DFT results

nickel silicide (Ni4Si) (space group I4/m)
functional: DFT (r2SCAN)
G-modulus: 69.9 GPa
Young's modulus: 191 GPa
Poisson's ratio: 0.37
mass density: 8.37 g/cm³
bulk modulus −V(∂P/∂V): 237 GPa
universal anisotropy index A^U: 2.8

gadolinium hafnium oxide (Gd2HfO5) (space group Cmcm)
functional: hybrid DFT (HSE06)
theoretical VBM–CBM gap: 5.4 eV

silver hafnium bromide (Ag2HfBr6) (space group R-3)
functional: r2SCAN+rVV10 shifted to the HSE06 gap
ordinary index no at 589 nm (E ⊥ c): 2.21
refractive index n in the crystallographic c direction at λ = 589 nm: 2.22

C8H14O6 (space group P21)
functional: r2SCAN+rVV10
E_form: -0.5 eV atom⁻¹

Sc6As2P3Te (space group C2/m)
functional: DFT (r2SCAN)
Sc–P nearest-neighbor distance: 2.59 angstrom
Sc–As nearest-neighbor distance: 2.73 angstrom
Sc–Te nearest-neighbor distance: 2.88 angstrom

K3AuS2 (space group R-3c)
functional: r2SCAN + spin-orbit coupling
valence-band spin splitting: 0.00 meV
valence-band spin-splitting coefficient α: 0.00 eV Å
conduction-band spin splitting: 0.00 meV
k-linear conduction-band spin-splitting coefficient: 0.00 eV Å

TaFeRuIr intermetallic (space group Pmmm)
functional: DFT (r2SCAN)
K0: 254 GPa

Y4ZnSe2 (space group C2/m)
functional: r2SCAN+rVV10
bare plasma frequency ωpl: 2.79 eV
rms electron group velocity at EF: 3.56 ×10⁵ m/s
ρ·λ: 24.4 ×10⁻¹⁶ Ω m²
ħω_p,min: 2.22 eV
maximum plasma energy ħω_p: 3.18 eV
resistivity–mean free path product along the best axis: 19.8 ×10⁻¹⁶ Ω m²